First-principles data

Si(100)-(2×1), with one Br on each dimer atom, one impact of a neutral 25 eV Ar atom, incident along the normal, on a line that passes 0.93 Å from Br 2.1 Å above the top and 0.70 Å from Si at the top, slab at 0 K, depths below the host's highest atom, negative above it; r²SCAN molecular dynamics (remark: one trajectory, not a mean); potential energy change at 1.2 fs -0.01 eV; potential energy change at 7.1 fs 0.04 eV; potential energy change at 13 fs 0.73 eV; potential energy change at 19.2 fs 4.79 eV; potential energy change at 26.8 fs 13.16 eV; potential energy change at 28.6 fs 12.42 eV
W(100) without adsorbates, one impact of a neutral 8 eV He atom, 0° off-normal, 0 K slab, initial line of flight 1.63 Å from W in the top layer and 1.06 Å from W at z = 1.5 Å, depth z positive into the slab from the outermost host atom; r²SCAN molecular dynamics (remark: one trajectory, not a mean); potential energy change at 101.4 fs 0.67 eV
Pt(111) without adsorbates, one impact of a neutral 14.3 eV Xe atom, θi = 45° from the normal, impact parameters b1 = 1.53 Å and b2 = 1.54 Å (both top-layer Pt), Ts = 0 K, depth = 0 at the topmost host atom, negative above; r²SCAN molecular dynamics (remark: one trajectory, not a mean); potential energy change at 86.7 fs 4.57 eV; potential energy change at 90.3 fs 4.46 eV; potential energy change at 128.8 fs 3.91 eV; potential energy change at 184.9 fs 3.46 eV; potential energy change at 239.8 fs 3.60 eV; potential energy change at 276.5 fs 2.78 eV
bare m-HfO2(-111) surface, one impact of a neutral 50 eV Ar atom, incident along the normal, aimed at a point 0.1 Å from the middle of the widest gap between the top atoms, on a line that passes 0.30 Å from O 2.0 Å below the top and 1.78 Å from Hf 1.5 Å below the top, slab at 0 K, depths below the host's highest atom, negative above it; r²SCAN molecular dynamics (remark: one trajectory, not a mean); potential energy change at 0.8 fs -0.04 eV; potential energy change at 5 fs 0.00 eV; potential energy change at 9.2 fs 0.38 eV; potential energy change at 13.4 fs 1.75 eV; potential energy change at 17.7 fs 6.05 eV; potential energy change at 22.5 fs 17.59 eV